Computed values

AgCuAu₂Sn₂ (space group C2/m), indium replacing silver, 1 in 6 / DFT-PBEsol / energy of substitution 0.21 eV
CaZnPtGe₂ (space group I4̄m2) / DFT-r2SCAN / density of states within about 0.4 eV of the Fermi energy 0.316 states/eV per atom